Q: What does GGA-PBEsol give for monoclinic K₆Cl₅Br [C2/m]?
A: The polycrystalline shear modulus in the Voigt-Reuss-Hill approximation is 9.62 GPa and the E_Hill is 24.49 GPa.

Task: estimate the GGA-PBE result for the (11-20) surface of TiSiC2 [R3m] (4.8 Å film).
Answer: γ_surf 2.1 J/m2

Q: What does r²SCAN give for a neutral Zr vacancy in ZrTi4N5 [R-3m] (40-atom cell)?
A: The mean density of states in a window of roughly ±0.4 eV centred on EF is 0.373 states/eV per atom.

Q: What does r²SCAN give for hexagonal Ti₂Zr [P6̄m2]?
A: The mean density of states in a window of roughly ±0.4 eV centred on EF is 1.067 states/eV per atom.

Q: What does r²SCAN+D3(BJ)-ATM give for orthorhombic In₂Al₂P₂AsSb [Pmm2]?
A: The ΔHf is -0.4 eV atom⁻¹.

Task: estimate the GGA-PBE result for a sheet of monoclinic MoZrS₄ [Cm] (2 layers thick).
Answer: work function φ 6.1 eV

Task: estimate the revPBE result for monoclinic Ga₁₀SbP₇As₂ [Pm] (remark: doubtful: it includes the strain energy of another functional's geometry).
Answer: ΔHf -0.3 eV atom⁻¹

Task: estimate the GGA-PBE result for neutral Hᵢ in orthorhombic Ta₂O₅ [Pbam] (28-atom supercell).
Answer: calculated largest gap near EF 2.973 eV and calculated occupied-unoccupied gap 0.000 eV
As measured, undoped Ta2O5 (phase not stated) has a band gap of 4.2 eV (300 K).

Task: estimate the LDA result for Ga3Al2P5 [Cm].
Answer: average distance between P and its 4 nearest neighbours 2.345 Å

Q: What does SevenNet-l3i5 (machine-learned potential) give for rhombohedral AlGa₂ScO₆ [R3]?
A: The polycrystalline shear modulus in the Voigt-Reuss-Hill approximation is 84.32 GPa, the E_Hill is 220.5 GPa, the elastic constant C11 is 335.3 GPa, the elastic constant C12 is 155.9 GPa, the elastic constant C13 is 111.4 GPa and the elastic constant C33 is 298.6 GPa.

Task: estimate the SevenNet-l3i5 (machine-learned potential) result for Zn_{Al} in rhombohedral AlScInYO₆ [R3] (1 out of 4).
Answer: substitution energy 4.9 eV

Task: estimate the GGA-PBE result for a rhombohedral Sc₂O₃(112̄0) slab [R3̄] (10.7 Å thick) (remark: doubtful: it includes the strain energy of another functional's geometry).
Answer: γ_surf 1.3 J/m2

Q: What does GGA-PBE give for neutral Vac_{S} (site 4 of 4) in orthorhombic Mo₃NbS₈ [Pmm2] (24-atom supercell)?
A: The mean density of states in a window of roughly ±0.4 eV centred on EF is 0.342 states/eV per atom.

Q: What does vdW-DF give for B_{O} (4-fold site) in tetragonal Nb₄KO₅F [P4/mmm] (B doping level: 20%)?
A: The mean density of states in a window of roughly ±0.4 eV centred on EF is 0.467 states/eV per atom.

Task: estimate the r²SCAN result for Sn substituting for Y in AgAuY2O4 [P-6m2] (1 in 8).
Answer: substitution energy 6.7 eV

Q: What does GGA-PBE give for wurtzite CdS [P6₃mc]?
A: The cell parameter a is 4.197 Å, the c-axis lattice parameter is 6.828 Å, the ρ_calc is 4.607 g/cm3, the average nearest-neighbor distance ⟨dNN⟩ is 2.565 Å and the shortest interatomic distance is 2.565 Å.
Experiment gives it a = 4.135, c = 6.749 Å (hexagonal) and a density of 4.82 g/cm³ (hexagonal, 298 K).

Task: estimate the PBE+D3(BJ) result for a rhombohedral Sr₂F₃Cl(112̄0) slab [R3m] (4.2 Å thick) (remark: doubtful: it includes the strain energy of another functional's geometry).
Answer: γ_surf 0.5 J/m2

Q: What does PBE0@PBE give for orthorhombic Sb₂Se₃ [Pnma]?
A: The calculated direct band gap is 1.865 eV.
Experiment gives Sb2Se3 (Pnma) a smallest direct gap of 1.17 eV (orthorhombic, 298 K).

Task: estimate the LDA result for EuTe [Fm-3m] (remark: doubtful).
Answer: mean density of states in a window of roughly ±0.2 eV centred on EF 0.646 states/eV per atom and spin polarisation in the vicinity of the Fermi level 81.07 %

Task: estimate the MACE-MPA-0 (machine-learned potential) result for Nb_{Hf} in rhombohedral Hf₂CO [R3̄m] (1 out of 14).
Answer: substitution energy 1.3 eV

Task: estimate the PBE+D3(BJ) result for N_{S} (site 4 of 8) in trigonal LiNa₃S₄ [P3m1] (N doping level: 4.17%).
Answer: calculated largest gap near EF 0.531 eV and calculated occupied-unoccupied gap 0.000 eV

Q: What does GGA-PBEsol give for an orthorhombic CaI₂(001) slab [Pnnm] (4.5 Å thick)?
A: The γ_surf is 0.2 J/m2.

Q: What does GGA-PBE give for trigonal NbSiC₂ [P3m1]?
A: The mean density of states in a window of roughly ±0.4 eV centred on EF is 0.365 states/eV per atom.

Q: What does AM05 give for Ta substituting for Ti (site 3 of 4) in ZrTiSi2 [Pm] (25% Ta) (remark: doubtful: the average over energy may be far from the value at the Fermi level itself, and can even change the other way)?
A: The mean density of states in a window of roughly ±0.4 eV centred on EF is 0.371 states/eV per atom.